{"formula": "1T-VSe2", "sg": "P-3m1, #164", "case": "uniaxially strained by +2% along [0001]", "xc": "r2SCAN+D3(BJ)", "net magnetic moment [μB per atom]": 0.36}
{"formula": "Fe2Pt3", "sg": "I4/mmm, #139", "case": "with the lattice vectors of Fe2Ni3", "xc": "r2SCAN", "net magnetic moment [μB per atom]": 1.28}
{"formula": "Tm2In", "sg": "P63/mmc, #194", "case": "4 GPa", "xc": "HISS", "remark": "doubtful: the cells may be in different spin or electronic states, so their differences needn't come from the stated change", "net magnetic moment [μB per atom]": 1.00}
{"formula": "ScNbMn2", "sg": "P4/mmm, #123", "xc": "r2SCAN+rVV10", "net magnetic moment [μB per atom]": 1.12}
{"formula": "MnRhPtGa", "sg": "F-43m, #216", "xc": "r2SCAN-L", "net magnetic moment [μB per atom]": 1.20}
{"formula": "LaFe2Si", "sg": "R-3m", "xc": "rSCAN", "net magnetic moment [μB per atom]": 0.87}
{"formula": "Mg2LaScMn4Al2", "sg": "C222, #21", "xc": "r2SCAN+SOC", "net magnetic moment [μB per atom]": 0.79}
{"formula": "Rh2Ni3", "sg": "Immm", "case": "-1.5% biaxial strain in the (100) plane", "xc": "HSE03", "net magnetic moment [μB per atom]": 1.05}